Li$_2$Ca$_2$NdYF$_{12}$ [C2, no. 5] was studied in r2SCAN0, where its V/N equals 12.8 Å3/atom.
Th$_4$FeCoC$_4$H$_2$ [Pmmm, no. 47] was studied in DFT-r2SCAN, where its V/N equals 15.0 Å3/atom.
LiBiS2 [Pnnm] was studied in r2SCAN+rVV10, where its V/N equals 21.6 Å3/atom.
Within r2SCAN+rVV10, CuMnVSe4 [Imma] is found to have a V/N of 19.9 Å3/atom.